Computed values

Q: What does r2SCAN on HSE06 geometries give for a N interstitial complexed with substitutional Ti on the Hf site in monoclinic hafnium(IV) oxide (charge 0, spin 1/2, about C1 symmetry, nucleus: Hf with 7 O at 2.05 to 2.54 Å and 1 N at 2.45 Å, 2.45 Å from the atom with the most spin) (remark: hardly checked against measurements for such a metal; this charge is never the stable one; the isotropic part lacks core polarization)?
A: The isotropic component of the ¹⁷⁷Hf hyperfine tensor is 4.56 MHz and the ¹⁷⁷Hf anisotropic hyperfine parameter b (A∥ = a + 2b) is 2.23 MHz.